Simulation summary

Sc2GeSe [P4/mmm] was studied in SevenNet-0 (machine-learned potential), where its V/N equals 20.8 Å³ per atom.
Within hybrid DFT (HSE06), Sn3AlZn4SrBa [I212121] is found to have a V/N of 24.2 Å³ per atom.
KPbBi [P63mc] was studied in PET-OMAD-S (machine-learned potential), where its V/N equals 38.9 Å³ per atom.
Within SevenNet-l3i5 (machine-learned potential), RhPSe [P213] is found to have a V/N of 16.8 Å³ per atom.